Calculated properties

Formula	Symmetry	Case	Functional	Remark	Isotropic ⁵⁵Mn hyperfine coupling a [MHz]	Axial ⁵⁵Mn hyperfine coupling b (A∥ = a + 2b) [MHz]
wurtzite GaN	P6<sub>3</sub>mc	Mn<sub>Ga</sub>–v<sub>N</sub>, charge +3, spin 2, about Cs symmetry, nucleus: Mn with 3 N at 1.88 to 1.91 Å, part of the defect and with the most spin	HSE06	transition-metal guests' couplings missed their lab check; the orbital term is left out, and may be large	62.8	18.4
rutile SnO2	P42/mnm	Mn on Sn's site, charge 0, spin 3/2, about D2h symmetry, nucleus: Mn with 6 O at 1.94 to 1.96 Å, part of the defect and with the most spin	PBEsol on HSE06 geometries	transition-metal guests' couplings missed their lab check; the orbital term is left out, and may be large	-119	5.41